Calculated properties

PET-MAD-S 1.6 (machine-learned potential) predicts that Zn(Ag) in orthorhombic SnAg2Ba5 (Fmmm) (1 in every 8 substituted) has a substitution energy E_sub of 0.3 eV.
PET-OMat-S (machine-learned potential) predicts that K(Sr) in monoclinic BiSrAs (C2/c) (1 in every 10 substituted) has a substitution energy E_sub of 1.4 eV.